Formula	Space group	System	Functional	Result
IrCu7	Fm-3m	Ag_Cu center (next to 10 Cu and 2 Ir), 1 in every 28 substituted	r²SCAN+SOC	density of states within about 0.4 eV of the Fermi level 0.473 states/eV per atom
NbVMo2B4	Amm2	-	DFT-PBEsol	formation energy -0.7 eV per atom
NaHgPO4	Cmcm	As_O center (site 2 of 2), 1 in every 16 substituted	r²SCAN+D3(BJ)	theoretical widest gap near the Fermi level 1.209 eV; theoretical gap between filled and empty levels 1.209 eV
Ti6In2O	Fm-3m	-	DFT-PBEsol	volume 16 Å³ per atom
CoNi3	P-6m2	(11-20) surface plane, slab thickness = 7.4 Å	DFT-HSE06	theoretical band gap 0.0 eV
SnTaNbO6	Cm	neutral V_O center (site 6 of 6), 27-atom supercell, referenced to the pure elements	DFT-r2SCAN	formation energy 5.2 eV
famatinite-type Cu3AsSe4	-	-	r²SCAN+SOC	density of states within about 0.4 eV of the Fermi level 0.337 states/eV per atom
Mo2STe3	C2/m	sheet, 3 layers	GW (G0W0@PBEsol)	theoretical band gap 1.0 eV
RhNi2Si3	P4/mmm	-	DFT-r2SCAN	volume 12 Å³ per atom
A15 V3Sn	Pm-3n	Pd_Sn center, 1 in every 8 substituted	MACE-MPA-0 (machine-learned potential)	substitution energy -0.2 eV
Mg6Bi2N	Fm-3m	-	MACE-MPA-0 (machine-learned potential)	shear modulus (Hill average) 14.50 GPa; Young's modulus (Hill average) 39.28 GPa; elastic constant C11 62.17 GPa; elastic constant C12 36.33 GPa; elastic constant C44 15.67 GPa; Poisson's ratio (Hill average) 0.354
Rb3TeF	Pm-3m	-	DFT-HSE06	lattice constant a 5.558 Å; density 3.899 g/cm³; mean distance to the nearest neighbour 3.009 Å; mean distance from Te to its 12 nearest neighbours 3.930 Å